Calculated properties

Formula; System; Theory; Remark; Result
free-standing (110) film of 8 cation layers cut from zinc blende (F-43m) AlN; indexed with a = 4.4 Å, b = 4.4 Å, c = 4.4 Å, no adsorbates; HSE06 on r²SCAN+rVV10 geometries; "not checked against measurements; the k-mesh can miss a band edge"; "E_vac − E_VBM averaged over both surfaces 6.38 eV; electron affinity referenced to the mean vacuum level of the two surfaces 2.40 eV; calculated electronic band gap (counting any surface states) 4.0 eV"
TiN (100), bare; butylphosphonic acid adsorbed, 1.16 nm² supercell; RPBE//r²SCAN+rVV10; "not checked against measurements; the adsorbed molecule has all but reacted"; molecular ΔE_ads (negative for binding) 0.10 eV
reaction Al(Me-amd)Cl2* → AlCl2* + Me-amd* on Al-terminated θ-CuAl2(001); Me-amd: N,N'-dimethylacetamidinate; r²SCAN+rVV10//rev-vdW-DF2; the same calculation in rev-vdW-DF2 missed its lab check; "Ea from the adsorbed reactant 0.65 eV; energy of the activated complex relative to the reactant in the gas phase -1.35 eV"
splitting of surface-bound Al(CH3CH(CH2)CH3)Br into adsorbed Al(CH3CH(CH2)CH3) and one bromine adatom on an Al3Ti(110) slab terminated by aluminum; -; RPBE//rev-vdW-DF2; this method puts whole depositions too far uphill; reaction energy with each species adsorbed separately 0.12 eV